Tl(NH3)2Br in #15 was studied in r²SCAN+rVV10, where its computed minimum vertical gap between the valence and conduction bands equals 3.87 eV and its computed band gap with SOC equals 3.67 eV.
NaPb2InCl8 in #10 was studied in HSE06, where its computed minimum vertical gap between the valence and conduction bands equals 3.72 eV, its computed band gap with SOC equals 3.46 eV and its computed minimum vertical band gap in the presence of SOC equals 3.48 eV.
LaGaTiO5 in #15 was studied in HSE06, where its computed minimum vertical gap between the valence and conduction bands equals 4.63 eV and its computed band gap with SOC equals 4.55 eV.
Rb2CdNp3O12 in #15 was studied in HSE06, where its computed minimum vertical gap between the valence and conduction bands equals 2.94 eV.
Within HSE06, BaCe2CoN4 in Cmcm is found to have a computed minimum vertical gap between the valence and conduction bands of 1.52 eV.
Within HSE06, BaRu3O9 in #11 is found to have a computed minimum vertical gap between the valence and conduction bands of 0.45 eV.
Rb3NiO2 in #92 was studied in HSE06, where its computed minimum vertical gap between the valence and conduction bands equals 2.77 eV.
Ba2ThO4 in #55 was studied in r²SCAN, where its computed minimum vertical gap between the valence and conduction bands equals 3.72 eV and its computed band gap with SOC equals 3.36 eV.
Rb6CaO4 in #186 was studied in HSE06, where its computed minimum vertical gap between the valence and conduction bands equals 2.84 eV and its computed band gap with SOC equals 2.84 eV.
Within HSE06, Tl2NdBiS4 in #10 (remark: 4f levels left out) is found to have a computed minimum vertical gap between the valence and conduction bands of 1.74 eV.
RbAu3S2 in P-3m1 was studied in HSE06, where its computed minimum vertical gap between the valence and conduction bands equals 2.72 eV, its computed band gap with SOC equals 2.10 eV and its computed minimum vertical band gap in the presence of SOC equals 2.38 eV.
Within HSE06, ZnTa2O6 in #44 is found to have a computed minimum vertical gap between the valence and conduction bands of 4.53 eV, a computed band gap with SOC of 4.41 eV and a computed minimum vertical band gap in the presence of SOC of 4.48 eV. Experimentally, ZnTa2O6 (Pbcn) has a band gap of 4.36 eV.
Ni3VSb2(PO4)6 in R3 was studied in HSE06, where its computed minimum vertical gap between the valence and conduction bands equals 1.23 eV and its computed band gap with SOC equals 1.17 eV.
La6TcO12 in #148 was studied in HSE06, where its computed minimum vertical gap between the valence and conduction bands equals 1.67 eV.
CsScSiS4 in #11 was studied in HSE06, where its computed minimum vertical gap between the valence and conduction bands equals 3.05 eV and its computed band gap with SOC equals 3.00 eV.
BaEuZn2O2Se2 in #156 was studied in HSE06, where its computed minimum vertical gap between the valence and conduction bands equals 1.06 eV.
Within HSE06, C12H12Br2Cl2CuN2 in #2 is found to have a computed minimum vertical gap between the valence and conduction bands of 3.18 eV.
MnSc2Se4 in Fd-3m was studied in HSE06, where its computed minimum vertical gap between the valence and conduction bands equals 1.89 eV.
Within HSE06, Sr3Cr(BO3)3 in #148 is found to have a computed minimum vertical gap between the valence and conduction bands of 4.90 eV.
Na2AgTiF8 in Cmmm was studied in HSE06, where its computed minimum vertical gap between the valence and conduction bands equals 3.05 eV.
U(C2O4)2·2H2O in #15 was studied in r²SCAN+rVV10, where its computed minimum vertical gap between the valence and conduction bands equals 0.92 eV and its computed band gap with SOC equals 0.81 eV.
Within r²SCAN+rVV10, TlCdPaBr6 in P-31c is found to have a computed minimum vertical gap between the valence and conduction bands of 0.73 eV and a computed band gap with SOC of 0.22 eV.
K3NdV2O8 in P21/m was studied in HSE06 (remark: 4f levels left out), where its computed minimum vertical gap between the valence and conduction bands equals 5.27 eV.
Mg3NpO6 in R-3 was studied in HSE06, where its computed minimum vertical gap between the valence and conduction bands equals 4.26 eV.
RbBiSeS in #160 was studied in r²SCAN+rVV10, where its computed minimum vertical gap between the valence and conduction bands equals 1.89 eV and its computed band gap with SOC equals 1.04 eV.
LiBi2Cl7 in #2 was studied in HSE06, where its computed minimum vertical gap between the valence and conduction bands equals 4.46 eV, its computed band gap with SOC equals 3.30 eV and its computed minimum vertical band gap in the presence of SOC equals 3.51 eV.
Mo2O2(PO4)(P2O7) in #15 was studied in HSE06, where its computed minimum vertical gap between the valence and conduction bands equals 0.27 eV.
Sc(NH3)2Cl3 in #2 was studied in HSE06, where its computed minimum vertical gap between the valence and conduction bands equals 5.52 eV and its computed band gap with SOC equals 5.50 eV.
Within HSE06, Nb3SeICl6 in #156 is found to have a computed minimum vertical gap between the valence and conduction bands of 1.63 eV, a computed band gap with SOC of 1.63 eV and a computed minimum vertical band gap in the presence of SOC of 1.63 eV.
Ag2Cr3TaS8 in #53 was studied in HSE06, where its computed minimum vertical gap between the valence and conduction bands equals 0.94 eV and its computed band gap with SOC equals 0.93 eV.
C14H14CdCl2N2O4 in #2 was studied in r²SCAN+rVV10, where its computed minimum vertical gap between the valence and conduction bands equals 3.30 eV.
Within r²SCAN+rVV10, Rb2MgBr4 in #139 is found to have a computed minimum vertical gap between the valence and conduction bands of 4.79 eV.